Calculated properties

rev-vdW-DF2 run on bare rutile SnO2(110), ordered monolayer of the thiol C11H24OS (R-SH → RS* + H*, R = 11-hydroxyundecyl, H* on a surface anion), 2.33 molecules per nm², 1 per cell (remark: this kind of calculation missed its lab check; sensitive to the slab's thickness) finished: film thickness from the topmost atom of the uncoated substrate to the topmost atom of the monolayer, ignoring hydrogen = 7.3 Å
r²SCAN on r²SCAN+rVV10 geometries run on amorphous SiO₂ with a surface fluorine density of 4.1 nm⁻², N atom (bonded to 2 C and Hf; N-C 1.44 to 1.46 Å, N-Hf 2.03 Å) of intact adsorbed HfCp(NMe2)3, surface coverage 0.69 nm⁻² (remark: one small patch, and a learned potential made the glass; the surface is metastable, as it has a lower form) finished: net Bader charge of the nitrogen atom in the ground state = -1.28 e, final-state Bader charge of N, including the core-hole charge = -1.19 e, number of electrons gained by the adsorbate on core-hole formation from Bader analysis, which overestimates the charge transfer = 0.08